DFT results

Crystal & Symmetry & Method & Result \\
\hline
Ti5Ge3 & P6_3/mcm & HSEsol & site-resolved spin magnetic moment of Ti 0.00 Bohr magnetons \\
eta-carbide-type Ni2Ti4O & - & PBE0 & site-resolved spin magnetic moment of Ti 0.58 Bohr magnetons; site-resolved spin magnetic moment of Ni 0.63 Bohr magnetons \\
TiBr2 & P-3m1 & r2SCAN & site-resolved spin magnetic moment of Ti 1.53 Bohr magnetons \\
orthorhombic PdTi martensite & - & SCAN & site-resolved spin magnetic moment of Ti 0.37 Bohr magnetons \\